First-principles data

The (Sn_In–C_O) defect complex in bixbyite In2O3 (space group Ia-3, #206) (charge 0, spin 1/2, on the In site with 6 O at a mean 2.18 Å, about C1 symmetry, nucleus: In with 1 C at 2.15 Å and 5 O at 2.19 to 2.29 Å, 2.15 Å from the atom with the most spin) was studied in r²SCAN on HSE06 geometries, where its quadrupole coupling eQVzz/h of ¹¹⁵In equals -319 MHz and its net spin on the atom (in its Voronoi cell) equals 0.001 electrons.